Within DFT-r2SCAN, CeIrSi3 (I4mm) (remark: doubtful) is found to have a lowest optical phonon frequency at Γ (imaginary shown as negative) of 112.4 1/cm. GeB<sub>2</sub>ZrS<sub>3</sub>O<sub>3</sub> (P1) was studied in PBE0-1/3, where its lowest optical phonon frequency at Γ (imaginary shown as negative) equals 69.19 1/cm. Within r²SCAN+rVV10, Cd<sub>2</sub>MnI<sub>5</sub>Cl (Cm) (uniaxially strained by +3% along [100], zero transverse strain) is found to have a lowest optical phonon frequency at Γ (imaginary shown as negative) of 37.50 1/cm. Within PET-MAD-S 1.6 (machine-learned potential), La<sub>3</sub>AgAl<sub>3</sub>Ge<sub>2</sub> (P-62m) is found to have a lowest optical phonon frequency at Γ (imaginary shown as negative) of 53.11 1/cm. Hf<sub>2</sub>WPd (P4/mmm) (uniaxially strained by +4.5% along [110], zero transverse strain) was studied in DFT-PBEsol, where its lowest optical phonon frequency at Γ (imaginary shown as negative) equals 80.39 1/cm. Within rVV10, Zr3S2Se4 (P-3m1) is found to have a lowest optical phonon frequency at Γ (imaginary shown as negative) of 21.87 1/cm. Within DFT-PBEsol, Cr<sub>3</sub>N (P6<sub>3</sub>22) is found to have a lowest optical phonon frequency at Γ (imaginary shown as negative) of 150.2 1/cm. CdZn<sub>3</sub>SnO<sub>6</sub> (R3m) was studied in SevenNet-0+D3(BJ) (machine-learned potential), where its lowest optical phonon frequency at Γ (imaginary shown as negative) equals 42.19 1/cm.